Simulation summary

Crystal  Space group  Theory  Remark  E_mix (ref. Y2InN and Y2CrN, both R-3m) [meV per atom]
Y6Cr2InN3  C2/m  LDA  not the ground state; doubtful: it includes the strain energy of another functional's geometry  -4.867